DFT results

[DFT-HSE06] Ni4SnSi3 in Cmm2: computed band gap E_g = 0.00 eV
[DFT (LDA)] cubic Rb₃CrTe₄ in I4̄3m: computed band gap E_g = 0.00 eV